[EAM (force field)] CoNi5 (P-62m), -2% biaxial strain in the (0001) plane: volume = 10.7 Å³ per atom